First-principles data

1. reaction SiClN(C(CH3)(NCH(CH3)2))(CH(CH3)2)* → SiN(C(CH3)(NCH(CH3)2))(CH(CH3)2)* + Cl* on Ni/Si-terminated NiSi(010) (axes b < a < c): harmonic transition-state theory on optB88-vdW//rev-vdW-DF2 (remark: the same calculation in rev-vdW-DF2 missed its lab check on barriers; the surface itself rearranges) log10 of the reverse reaction rate per site in s⁻¹ at unit coverages and 300 °C 4.1
2. surface reaction CHCCCHCHO(ads) + O(ads) → CHCCCHCO(ads) + OH(ads) on Ir(100): harmonic transition-state theory on r2SCAN+rVV10//rev-vdW-DF2 (remark: the same calculation in rev-vdW-DF2 missed its lab check on barriers; a lower minimum than the products' lies just after the saddle) log10 of the reverse reaction rate per site in s⁻¹ at unit coverages and 300 °C 0.2
3. splitting of surface-bound NH3 into surface-bound NH2 and H on the molybdenum (321) surface already carrying 2.4 cyclopentadienyl ligands per square nanometer, supercell area of 1.67 nm²: harmonic transition-state theory on optB88-vdW//rev-vdW-DF2 (remark: the same calculation in rev-vdW-DF2 missed its lab check on clean surfaces' barriers; the layer rearranges into a lower form than its reference; the layer has a lower arrangement that the search missed) log10 of the reverse reaction rate per site in s⁻¹ at unit coverages and 300 °C -5.4
4. the reaction SiH3Cl* → SiH3* + Cl* on Co/Si-terminated CoSi(100) precovered with 1.3 iPr-amd per nm², 1.56 nm² cell, iPr-amd: N,N'-diisopropylacetamidinate: harmonic transition-state theory on RPBE//rev-vdW-DF2 (remark: the barrier may be too high, as the path starts above the reactants' lowest state) log10 of the reverse reaction rate per site in s⁻¹ at unit coverages and 300 °C 3.6, log10 of the reactive sticking coefficient at 300 °C, neglecting site blocking by the layer -6.8